Computed values

compound & case & method & remark & lower limit of log10 of the uptake rate on W(110) over that on Si3N4 (350 °C) & upper limit of log10 of the uptake rate on W(110) over that on Si3N4 (350 °C) \\
\hline
bare W(110) surface versus an amorphous Si$_3$N$_4$ surface with 4.3 NH$_2$ per nm² and 4.3 NH per nm² & initial uptake of bis(cyclopentadienyl)dimethylhafnium after the inhibitor (dimethylamino)trimethylsilane (100 Pa; a layer with a one-molecule gap in each cell wherever it stays), precursor partial pressure 10 Pa & transition-state theory on rev-vdW-DF2//r2SCAN+rVV10 (no better than guessing on published processes) & this method missed its lab check on sticking probabilities; first steps on ideal surfaces, not a film's selectivity; one patch of a glass that a learned potential made; the limits are for a further step that takes 1 s or no time; the slab has a lower form; this approach missed its lab check on selectivity; uptake on W(110) may be too high & 4.8 & 8.7 \\